Calculated properties

HfMn2Ni9 [P4/mmm, no. 123] was studied in PET-OMat-S (machine-learned potential), where its arithmetic mean of the Voigt and Reuss shear moduli equals 86.21 GPa, its Young's modulus (Voigt–Reuss–Hill average) equals 221.8 GPa, its elastic modulus C11 equals 248.4 GPa, its elastic modulus C12 equals 131.7 GPa, its elastic modulus C13 equals 139.5 GPa and its elastic modulus C33 equals 238.8 GPa.